With TPSS, we obtain for Pt substituting for Nb in C15 NbCr2 [Fd-3m] (1 in 8) (remark: doubtful: it includes the strain energy of another functional's geometry) a substitution energy of -0.38 eV.
With GGA-PBEsol, we obtain for KAuC2 [C2/m, No. 12] (remark: doubtful: it relaxed to a cell whose proportions differ from the given one's by over 8%) a volume of 23.2 Å³ per atom.
With HSE, we obtain for PtPd3In4 [R3, No. 146] a density of states within about 0.4 eV of the Fermi level of 0.242 states/eV per atom.
Calculations on the (11-20) surface of HfAuAl [P63/mmc] (6.7 Å film) with DFT-LDA yield a density of states within about 0.2 eV of the Fermi level of 0.924 states/eV per atom.
Calculations on TaPd9In2 [I4/mmm, No. 139] with HSE (remark: doubtful: it includes the strain energy of another functional's geometry) yield a formation energy of -0.66 eV per atom.
With PET-OMAD-S (machine-learned potential), we obtain for Hf3Sc3Au8 [Amm2, No. 38] a bulk modulus of 127 GPa.
Calculations on a Zn_Ga center in In3GaBi4 [P-43m, No. 215] (1 in 4) with DFT-LDA (remark: doubtful: it includes the strain energy of another functional's geometry) yield a substitution energy of 0.11 eV.
Calculations on a sheet of InAlS3 [Cmc21] (2 layers) with rVV10 yield a cleavage energy of 0.35 J/m².
With BEEF-vdW, we obtain for Ba2Au2Sn [Immm, No. 71] a density of states within about 0.2 eV of the Fermi level of 0.333 states/eV per atom.
With rVV10, we obtain for a neutral v_Sc center (site 3 of 3) in ScSbSeTe2 [P1, No. 1] (30-atom cell, from the pure elements) (remark: doubtful: the cell, or its vacuum, may be too small for this result) a formation energy of 4.37 eV.
With PET-OMat-S (machine-learned potential), we obtain for a P_S center (site 2 of 4) in Mo3SnS4Se4 [P3m1, No. 156] (1 in 12) (remark: doubtful: it includes the strain energy of another functional's geometry) a substitution energy of 1.30 eV.
With GGA-PBEsol, we obtain for a film, in (100) orientation, of ZrIrSi (about 13 Å thick, with Ge for the outermost Si) a density of states within about 0.2 eV of the Fermi level of 0.672 states/eV per atom.
Calculations on a Cd_Al center (next to 6 Al, 2 Mo, 2 Rh and 2 W) in WMoRhAl5 [P4/mmm, No. 123] (1 in 20) with r2SCAN-L yield a density of states within about 0.4 eV of the Fermi level of 0.660 states/eV per atom.
Calculations on NiSn4(100) surface [P4/nbm, No. 125] (6.3 Å film) with GGA-PBEsol yield a mean distance to the nearest neighbour of 2.670 Å, a distance between the film's outermost nuclei of 4.125 Å and a shortest distance between two atoms of 2.568 Å.
With HSE, we obtain for the (100) surface of Au2Ag [Pnma] (8.7 Å film) a calculated band gap of 0.00 eV.
With GGA-PBEsol, we obtain for SrCo2GeP(100) surface [I4mm, No. 107] (7.5 Å film) a density of states within about 0.2 eV of the Fermi level of 0.732 states/eV per atom.